We ran PBE0 on α-Mn2SiO4 and found that its Debye temperature is 521 K. When it is measured, the Debye temperature is 535 K (300 K, from elastic constants, derived from measured elastic moduli at T).